Calculated properties

* Rb3FeF6 [No. 225]: r²SCAN+U volumetric mass density 3.76 g/cm³